Crystal; Case; Theory; Remark; (φ_n^top − φ_n^bottom)/e at zero displacement field [V]
shorted metal-ferroelectric-metal structure of Pca2_1 ZrO2(001) with W(110) as top and bottom electrodes; 8 cation planes thick, bcc W strained to fit the film, abrupt single-domain model, polarization counted from cubic fluorite, with 1/2 O added and 1/2 H added for each outermost cation at its top interface; RPBE on r2SCAN+rVV10 geometries; "not checked against measurements; such voltages were far off in lab checks, mostly with the wrong sign"; -0.31
short-circuited RuAl(110)/Hf0.5Zr0.5O2(001)/RuAl(110) capacitor with a ferroelectric Pca2_1 film; 8 cation planes thick, ordered alloy, CsCl-type RuAl strained to fit the film, abrupt single-domain model, polarization counted from cubic fluorite, with 1/2 O added and 1/2 H added for each outermost cation at its top interface; r2SCAN+rVV10; "not checked against measurements; such voltages were far off in lab checks, mostly with the wrong sign"; 0.06